Formula, Space group, Case, Functional, Remark, Result
Al2 C2 Hf3 Ta1, P3m1, "Zr_{Hf} center (site 2 of 3), 1/12 substitution", r²SCAN, -, substitution energy 0.08 eV
Ag1 I1 Te1, C2/m, -, HISS+SOC, doubtful, electron effective mass m* 0.24 m₀